Computed values

According to HSE06, a silicon-for-oxygen substitution (SiO) (site 3 of 3) in epsilon-MoO$_{3}$ (substitution level 1/24) has a calculated highest occupied to lowest unoccupied eigenvalue gap of 0.000 eV.
At the HSE06 level, a neutral In vacancy (site 2 of 4) in In4Ga3P2As5 [R3m] (42-atom cell) shows a calculated highest occupied to lowest unoccupied eigenvalue gap of 0.000 eV.
According to OFR2, Sb substituting for Zn (4-fold site) in Zn3Ga2Si3N8 [Cmm2] (1 in 6) (remark: doubtful: the moment doesn't fit the electron count, so bands are partly filled on this k-mesh) has a calculated highest occupied to lowest unoccupied eigenvalue gap of 0.000 eV.
At the r2SCAN level, S substituting for N (site 8 of 8) in Sc5In3N8 [P4mm] (6.25% S) shows a calculated highest occupied to lowest unoccupied eigenvalue gap of 0.000 eV.
At the r2SCAN level, Ga substituting for In (site 7 of 7) in In7P2As4Sb [Cm] (1 in 21) shows a calculated highest occupied to lowest unoccupied eigenvalue gap of 0.000 eV.
According to HSE06, Ta substituting for Sc (6-fold site) in ScO [R-3m] (7.14% Ta) has a calculated highest occupied to lowest unoccupied eigenvalue gap of 0.081 eV.
At the HSE06 level, a neutral Li interstitial in Li2CaGe [Fm-3m] (64-atom cell) shows a calculated highest occupied to lowest unoccupied eigenvalue gap of 0.000 eV.
At the HSE06 level, a gallium-for-cadmium substitution (GaCd) in CdPb$_{5}$S$_{6}$ [P-3m1] (substitution level 1/4) shows a calculated highest occupied to lowest unoccupied eigenvalue gap of 0.000 eV.